Relaxed structures from a DFT study of interstitial C near the interface of Al2O3 on 4H-SiC(0001)

They can include metastable forms and reference structures, such as a clean host or a free molecule. Learned potentials proposed many of the starting structures, and made any amorphous part.

A periodic cell (Al100C151H8O162Si150, charge -2), relaxed in HSE06:
571
Lattice="10.6706 11.0892 0 -11.5242 11.0892 0 0.2194 0.2714 24.2736" pbc="T T T"
C -3.371 11.938 0.126
C 7.711 11.958 0.139
C -0.792 3.135 0.216
C -3.792 3.832 0.245
C -4.634 6.723 0.231
C 0.355 8.296 0.204
C -5.551 9.689 0.178
C -4.247 14.923 0.161
C 3.843 15.576 0.204
C -0.009 19.321 0.194
C 0.036 0.124 0.271
C 2.156 2.313 0.292
C 1.252 5.31 0.316
C -7.675 7.539 0.298
C -2.472 8.982 0.269
C 5.555 9.757 0.306
C -8.535 10.482 0.263
C 2.586 10.556 0.333
C -0.396 11.239 0.317
C -6.367 12.724 0.318
C -1.222 14.219 0.26
C -2.848 20.077 0.283
C -1.666 6.056 0.439
C 4.729 12.696 0.38
C 1.765 13.472 0.404
C 0.863 16.353 0.381
C -2.05 17.097 0.442
C 6.597 6.868 0.48
Si -2.505 2.593 0.803
Si 2.574 4.054 0.849
Si -6.37 6.234 0.792
Si 1.659 7.117 0.771
Si -4.241 8.474 0.8
Si 8.991 10.752 0.845
Si -5.081 11.442 0.791
Si -2.966 13.686 0.772
Si -5.985 14.61 0.806
Si 0.437 1.869 0.861
Si -3.384 5.528 0.927
Si 6.915 8.582 0.917
Si -7.201 9.248 0.909
Si 3.876 9.221 0.881
Si -10.247 9.928 0.875
Si 0.853 9.97 0.895
Si -2.125 10.745 0.867
Si 6.03 11.456 0.89
Si -8.047 12.209 0.935
Si 0.009 12.985 0.909
Si 5.173 14.435 0.876
Si -3.807 16.606 0.928
Si 1.262 18.136 0.867
Si -0.413 4.81 1.031
Si -1.231 7.778 0.996
Si 3.048 12.227 1.032
Si 2.201 15.187 1.023
Si -1.627 18.827 0.993
Si -0.819 15.873 1.072
C 5.431 6.133 1.247
C -2.498 2.588 2.737
C 2.636 4.086 2.736
C -6.361 6.276 2.728
C 4.886 6.347 2.708
C 1.77 7.031 2.701
C -4.202 8.497 2.72
C -5.067 11.447 2.714
C -2.938 13.673 2.716
C -5.94 14.445 2.725
C 0.493 1.861 2.759
C -3.369 5.537 2.808
C -1.217 7.766 2.847
C 6.932 8.56 2.805
C 3.89 9.243 2.77
C -7.214 9.251 2.782
C -10.191 9.97 2.771
C 0.915 9.979 2.785
C -2.08 10.725 2.762
C 9.028 10.741 2.756
C 6.047 11.472 2.787
C -8.058 12.194 2.794
C 0.06 12.947 2.8
C 5.179 14.427 2.782
C -3.749 16.614 2.819
C 1.322 18.104 2.78
C -0.375 4.802 2.862
C 3.044 12.209 2.868
C 2.195 15.164 2.87
C -0.793 15.88 2.903
C -1.638 18.851 2.851
Si 3.122 5.833 3.293
Si -4.655 13.192 3.328
Si -1.219 1.37 3.39
Si 0.936 3.578 3.408
Si -2.093 4.3 3.429
Si -5.079 5.058 3.411
Si 0.086 6.537 3.421
Si -2.937 7.266 3.411
Si -5.917 8.002 3.364
Si 5.212 8.039 3.394
Si -8.916 8.74 3.409
Si 2.197 8.736 3.394
Si -0.797 9.499 3.414
Si -3.791 10.226 3.367
Si 7.334 10.258 3.427
Si -6.761 10.968 3.392
Si 4.34 10.957 3.417
Si -9.766 11.699 3.391
Si 1.326 11.7 3.43
Si -1.668 12.453 3.388
Si 6.467 13.194 3.397
Si -7.611 13.941 3.379
Si -2.516 15.378 3.439
Si -5.469 16.15 3.372
Si 2.619 16.9 3.427
Si -3.356 18.352 3.422
Si -1.228 20.587 3.414
Si 3.491 13.937 3.46
Si 0.488 14.652 3.476
Si -0.366 17.619 3.468
C 3.082 5.798 5.229
C -4.637 13.175 5.249
C -1.217 1.361 5.294
C 0.933 3.566 5.296
C -2.079 4.301 5.315
C -5.071 5.053 5.307
C 0.08 6.523 5.305
C -2.931 7.261 5.3
C -5.916 7.999 5.275
C 5.195 8.016 5.295
C -8.905 8.737 5.306
C 2.201 8.735 5.293
C -0.791 9.488 5.299
C -3.782 10.214 5.267
C 7.328 10.237 5.316
C -6.766 10.958 5.283
C 4.334 10.956 5.309
C -9.759 11.694 5.285
C 1.338 11.693 5.315
C -1.65 12.442 5.29
C 6.462 13.185 5.301
C -7.615 13.92 5.279
C 3.484 13.922 5.342
C -2.497 15.382 5.327
C -5.473 16.13 5.292
C 2.622 16.884 5.323
C -0.36 17.615 5.347
C -3.355 18.354 5.317
C -1.222 20.582 5.307
C 0.498 14.649 5.351
Si 0.496 1.841 5.912
Si -2.507 2.58 5.93
Si 2.644 4.075 5.888
Si -0.356 4.795 5.916
Si -3.359 5.538 5.926
Si -6.343 6.284 5.936
Si 4.778 6.278 5.895
Si 1.794 7.006 5.904
Si -1.214 7.755 5.907
Si -4.211 8.494 5.906
Si 6.893 8.504 5.928
Si -7.193 9.234 5.913
Si 3.909 9.229 5.924
Si -10.183 9.973 5.92
Si 0.92 9.962 5.918
Si -2.078 10.713 5.901
Si 9.029 10.726 5.93
Si -5.057 11.452 5.884
Si 6.039 11.454 5.926
Si -8.047 12.193 5.895
Si 3.049 12.186 5.93
Si 0.059 12.921 5.935
Si -2.94 13.663 5.912
Si -5.901 14.415 5.892
Si 5.192 14.418 5.94
Si -3.781 16.622 5.924
Si -1.651 18.852 5.933
Si 2.202 15.155 5.955
Si -0.792 15.883 5.951
Si 1.344 18.107 5.957
C 0.496 1.827 7.8
C 2.634 4.059 7.787
C -0.362 4.782 7.804
C -3.351 5.532 7.809
C -6.341 6.276 7.827
C 4.762 6.272 7.793
C 1.782 6.991 7.799
C -1.215 7.746 7.785
C -4.21 8.486 7.79
C 6.885 8.493 7.814
C -7.19 9.233 7.811
C 3.903 9.226 7.816
C 0.924 9.949 7.8
C -10.178 9.959 7.805
C -2.071 10.704 7.785
C 9.025 10.713 7.814
C -5.057 11.442 7.77
C 6.028 11.441 7.811
C -8.046 12.183 7.783
C 3.049 12.183 7.815
C 0.068 12.913 7.817
C -2.935 13.659 7.801
C 8.156 13.659 7.82
C -5.899 14.406 7.786
C 5.191 14.412 7.829
C 2.203 15.148 7.844
C -0.787 15.88 7.834
C -3.77 16.625 7.809
C 1.347 18.096 7.848
C -1.648 18.846 7.811
Si 2.209 2.331 8.41
Si -0.797 3.049 8.417
Si 4.345 4.545 8.415
Si 1.346 5.269 8.438
Si -1.641 6.027 8.429
Si -4.627 6.763 8.447
Si 6.47 6.758 8.438
Si 3.482 7.496 8.437
Si 0.492 8.219 8.422
Si -2.501 8.975 8.414
Si 8.589 8.981 8.441
Si -5.474 9.723 8.431
Si -8.479 10.463 8.439
Si 2.621 10.455 8.442
Si -0.357 11.177 8.418
Si 10.741 11.184 8.436
Si -3.359 11.928 8.407
Si 7.727 11.926 8.439
Si -6.332 12.679 8.389
Si 4.759 12.68 8.434
Si 1.777 13.417 8.45
Si -1.223 14.143 8.423
Si -4.199 14.912 8.439
Si -3.778 3.824 8.467
Si -7.614 7.515 8.467
Si 5.607 9.715 8.461
Si 3.912 15.638 8.469
Si 0.916 16.367 8.483
Si -2.071 17.122 8.45
Si 0.054 19.329 8.453
C 2.214 2.326 10.316
C -0.814 3.019 10.293
C -1.631 6.028 10.302
C 6.469 6.744 10.316
C -4.623 6.754 10.323
C 3.469 7.488 10.333
C 0.494 8.201 10.31
C -2.501 8.971 10.289
C 8.575 8.974 10.316
C -5.461 9.727 10.325
C -8.487 10.466 10.344
C 2.617 10.455 10.338
C -0.348 11.156 10.301
C -3.359 11.916 10.298
C 7.704 11.907 10.334
C -6.33 12.68 10.259
C 4.754 12.679 10.306
C -1.226 14.123 10.297
C -7.179 15.616 10.316
C -2.06 17.123 10.326
C 0.048 19.313 10.339
C -0.784 22.249 10.327
C 1.335 5.242 10.356
C 5.596 9.705 10.372
C 1.784 13.416 10.359
C -4.185 14.917 10.359
C 6.896 14.918 10.392
C 3.914 15.626 10.377
C 0.915 16.349 10.401
C 3.054 18.612 10.366
Si 0.496 1.808 10.883
Si 2.642 4.04 10.918
Si -0.408 4.748 10.935
Si 4.772 6.261 10.925
Si 1.763 6.966 10.938
Si -1.224 7.748 10.924
Si 0.92 9.912 10.936
Si -2.069 10.682 10.878
Si 9.009 10.684 10.903
Si -5.066 11.456 10.915
Si -8.025 12.19 10.902
Si 3.061 12.175 10.935
Si 0.061 12.89 10.888
Si -2.929 13.632 10.865
Si 8.147 13.623 10.884
Si -5.886 14.389 10.9
Si -3.313 5.584 11.017
Si -4.199 8.47 10.975
Si 6.875 8.454 10.991
Si 3.889 9.21 10.954
Si -7.163 9.264 10.95
Si 5.991 11.43 10.98
Si 5.195 14.383 10.966
Si 2.21 15.134 10.98
Si -0.831 15.85 10.964
Si -3.746 16.666 11.016
Si 4.35 17.374 10.959
Si 1.334 18.095 10.957
Si -1.67 18.844 10.957
Si 0.485 21.011 10.991
H 0.549 1.78 12.356
H 4.745 6.227 12.413
H 0.073 12.841 12.363
H 4.343 17.354 12.447
O -0.568 4.606 12.512
O -1.981 10.712 12.516
O 9.061 10.706 12.541
O -3.012 13.526 12.529
O 8.034 13.523 12.55
O -0.987 15.705 12.545
O 2.81 4.011 12.601
O -3.149 5.751 12.636
O 1.831 6.936 12.585
O -1.335 7.885 12.576
O -4.154 8.335 12.572
O 6.883 8.3 12.587
O 3.784 9.308 12.601
O -7.109 9.481 12.555
O 0.906 9.703 12.577
O 5.8 11.532 12.63
O -5.199 11.63 12.57
O 3.177 12.222 12.604
O -7.873 12.283 12.57
O 5.167 14.217 12.65
O -5.885 14.269 12.578
O -3.606 16.823 12.639
O 1.349 18.093 12.586
O -1.821 18.968 12.609
O 0.43 20.8 12.644
O 2.372 15.071 12.677
Al -6.699 10.978 13.447
Al -2.995 7.397 13.521
Al -7.462 13.931 13.486
Al -3.497 18.449 13.55
Al -1.727 3.922 13.646
Al 2.053 8.459 13.623
Al 4.274 10.878 13.556
Al -4.559 13.296 13.613
Al 3.573 13.826 13.579
Al -0.923 9.37 13.654
Al 6.503 13.298 13.68
Al -2.134 15.026 13.688
Al -1.468 20.421 13.723
Al -1.922 12.016 13.785
Al 9.131 12.006 13.809
Al 1.398 19.44 13.752
Al 2.584 5.271 13.976
O -0.75 2.472 14.136
Al 2.159 16.231 14.115
O -1.171 13.575 14.194
O -0.623 11.005 14.461
O 10.395 10.962 14.496
O -6.479 12.781 14.536
O -3.79 14.725 14.54
O -3.38 3.662 14.561
O -2.388 8.835 14.594
O -8.475 9.856 14.595
O 2.746 10.036 14.621
O -3.541 12.004 14.576
O 7.519 12.01 14.622
O 4.553 12.701 14.627
O -2.932 19.897 14.634
O 3.956 4.228 14.72
O 2.902 6.92 14.706
O 0.51 8.722 14.71
O 2.373 17.909 14.747
Al -10.056 10.837 14.844
O -0.087 19.681 14.791
Al 1.094 10.864 14.91
O -9.551 12.537 14.893
O 1.604 12.58 14.925
O 3.494 15.208 14.852
O 1.281 4.372 14.95
O -1.322 5.046 15.026
O 0.819 15.431 15.047
Al 0.712 2.619 15.092
O -5.937 10.331 15.07
O 5.182 10.27 15.145
Al 0.29 13.685 15.147
O -1.775 16.14 15.096
O -3.415 6.728 15.216
O -3.91 17.768 15.245
Al -3.087 5.031 15.677
Al -4.412 11.056 15.735
Al -3.601 16.069 15.71
Al 6.671 11.043 15.801
Al 0.134 5.319 15.95
Al -7.29 9.423 15.962
Al -0.32 16.409 16.028
Al 3.834 9.442 16.071
Al -2.918 8.287 16.203
Al -6.819 12.302 16.205
Al -3.423 19.315 16.246
Al 4.244 12.258 16.319
Al -7.09 15.313 16.411
O 0.924 6.753 16.517
Al 2.815 6.997 16.47
Al 0.379 8.491 16.511
Al 2.38 18.069 16.506
Al 3.974 15.25 16.556
O 0.508 17.816 16.634
Al -0.095 19.542 16.643
O 0.128 21.544 16.616
O -0.15 2.233 16.659
O 0.634 10.479 16.66
O -0.497 13.274 16.728
O -5.305 15.303 16.709
O -6.58 7.816 16.763
O 2.274 8.689 16.791
O -5.146 12.339 16.806
O 4.507 7.849 16.851
O -3.737 9.899 16.867
O 7.338 9.856 16.919
O -7.631 10.919 16.925
O 5.925 12.321 16.883
O 5.729 15.263 16.853
O 1.871 19.779 16.853
O -1.353 8.429 17.102
O 3.503 10.87 17.123
O -7.519 13.695 17.08
O 3.231 5.359 17.223
O -1.867 19.388 17.16
O -2.226 4.965 17.294
O 3.57 13.62 17.268
O -2.713 15.946 17.346
O 2.778 16.439 17.312
Al 0.234 0.756 17.541
O 0.327 4.556 17.591
Al -0.099 11.811 17.63
Al -4.664 13.861 17.641
O -3.802 7.351 17.685
O -0.126 15.638 17.679
O -4.302 18.361 17.741
Al -1.087 3.436 17.761
Al -9.148 10.295 17.779
Al 6.363 13.839 17.782
Al -1.492 14.462 17.785
Al 1.961 10.103 17.973
O 8.075 13.608 18.048
O -2.987 13.5 18.051
Al -5.484 7.615 18.16
Al 5.577 7.653 18.249
O -9.663 12.007 18.291
Al 1.862 4.983 18.377
Al -2.52 6.325 18.37
Al -3.048 17.303 18.416
O 1.482 11.851 18.514
Al 1.415 16.079 18.465
Al -4.022 10.163 18.649
O -1.394 11.064 18.57
O 9.668 11.137 18.558
Al -8.267 13.04 18.555
O 0.1 19.894 18.628
Al 7.135 10.16 18.701
O 0.585 8.975 18.752
O -5.584 9.314 18.838
Al 2.84 12.956 18.754
Al -1.213 9.007 18.919
O 5.581 9.307 18.997
Al -1.655 19.862 18.975
O 2.311 3.371 19.151
O -5.449 14.302 19.224
O 1.892 14.453 19.242
O -0.549 2.56 19.299
O -1.328 7.162 19.34
O 2.884 9.332 19.321
O -8.458 9.838 19.304
O -6.915 12.064 19.325
O -0.925 13.583 19.301
O 6.987 11.763 19.43
Al -2.375 12.37 19.413
Al 8.686 12.429 19.37
O 5.659 14.348 19.436
O -1.827 18.058 19.428
O -5.724 6.312 19.487
O 1.69 6.297 19.54
O -4.169 11.742 19.502
O 5.241 6.344 19.58
O -2.905 9.239 19.603
O 8.219 9.159 19.641
Al -6.837 10.283 19.63
O 4.085 11.984 19.747
O 1.249 17.384 19.694
O -2.986 5.403 19.796
O -3.613 16.41 19.828
Al 1.362 19.343 19.808
Al 4.285 10.169 19.858
Al -5.251 15.918 19.949
Al -4.634 4.938 19.985
Al 1.633 8.199 20.049
Al 0.945 2.768 20.152
Al 0.521 13.856 20.216
Al -5.627 12.908 20.392
O -7.678 8.014 20.558
Al 5.51 12.968 20.7
Al -1.625 6.327 20.904
Al -6.612 6.797 21.041
O -0.891 9.621 21.014
O -10.137 12.312 20.979
Al -2.202 17.155 20.966
O -1.321 20.601 21.026
Al 4.248 6.409 21.086
O 1.111 12.411 21.093
O 0.641 4.159 21.171
O 9.019 12.032 21.227
O -1.893 12.095 21.206
O 0.217 15.219 21.248
O 3.308 4.953 21.33
Al 1.602 5.789 21.372
O 2.82 7.406 21.352
Al 8.485 8.949 21.427
Al -2.605 9.192 21.405
O -6.64 10.239 21.392
O 4.326 9.631 21.548
Al 10.588 11.234 21.513
Al -0.312 11.263 21.534
O -7.185 13.241 21.502
Al 1.058 16.841 21.458
O 0.958 19.936 21.504
O 0.026 6.987 21.559
O 1.392 9.293 21.627
O -5.552 15.517 21.633
O 2.991 16.516 21.613
O -2.785 7.414 21.709
O -4.336 13.245 21.74
O 3.995 13.647 21.679
O 7.017 13.84 21.652
O -0.591 17.797 21.746
O -4.684 5.25 21.813
O -5.364 7.898 21.803
O -3.287 18.242 21.783
O 6.065 11.675 21.911
Al -8.078 9.203 22.018
O -3.872 10.325 21.963
O -2.359 15.605 21.979
O -1.774 4.883 22.081
O 6.871 9.079 22.112
Al -8.69 12.332 22.105
Al 2.568 12.508 22.192
Al -3.256 11.97 22.396
Al 7.671 12.351 22.395
Al -7.414 14.84 22.37
O 5.224 6.802 22.51
Al -0.049 8.604 22.506
Al 2.926 8.94 22.462
Al -5.395 9.595 22.488
Al -4.033 14.937 22.463
Al -0.471 19.518 22.502
Al -3.369 4.192 22.561
Al -4.21 6.865 22.569
Al 5.63 10.16 22.627
Al -0.218 4.252 22.73
Al 3.51 15.147 22.662
Al 6.853 7.423 22.815
Al -0.749 15.327 22.775
O -8.387 10.808 23.028
O -7.508 8.014 23.149
O -1.793 9.213 23.15
O 2.905 10.991 23.119
O -11.118 11.47 23.128
O -8.99 13.733 23.108
O -2.227 20.233 23.141
O 1.187 5.356 23.173
O -0.008 11.51 23.182
O 2.179 13.911 23.223
O 0.804 16.354 23.25
H -6.165 12.935 23.497
H -1.409 6.371 23.626
H 4.939 12.932 23.563
H -1.81 17.394 23.625
C 4.296 4.599 24.121
Si 4.554 6.444 24.122
C 3.439 7.983 24.221
